Computed values

Calculations on C4N4Te (P212121) with r2SCAN+rVV10 yield a net spin moment of 0.00 μB/atom.
Calculations on CaTb3Mn4O12 (Pm, #6) with r2SCAN (remark: 4f moments left out) yield a largest atomic magnetic moment of 3.19 Bohr magnetons, a spontaneous magnetization of 0.80 T, an absolute DOS spin polarization at EF of 100 % and a FM stabilisation energy against the most favourable competing order of 21 meV per magnetic atom.
Calculations on AgBiBr4 (P2/m) with AFQMC on cohesion (with the RPA's size correction) yield an auxiliary-field QMC cohesive energy E_coh of 2.55 eV atom⁻¹ and a fraction of the cohesive energy due to electron correlation of 54 %.
Calculations on Mo3CoB3 (Cmcm) with r2SCAN+DMFT at 600 K with a fixed double counting yield a spectral weight on magnetic ions normalised to the total at the poorer edge of the DMFT energy gap, assigned 0 if there is no gap or a broad band sets it of 0.00 %.
With r2SCAN+U, we obtain for Fe6Ti4O15 (P-1, #2) a largest atomic magnetic moment of 3.89 Bohr magnetons, a spontaneous magnetization of 0.00 T and a FM stabilisation energy against the most favourable competing order of -84 meV per magnetic atom.
Calculations on Mg3Rh2Cu (Cmmm, #65) (compare: elements) with RPBE yield a V_RPBE of 15.75 Å³ per atom and a RPBE formation energy of -0.385 eV atom⁻¹.
Calculations on CuGaTeS (Cc, #9) with r2SCAN+rVV10 yield an incompressibility of 71 GPa.
Calculations on the (102) MgMnTe2 surface (I-42d, #122) with r2SCAN yield a γ_surf of 0.39 J m⁻².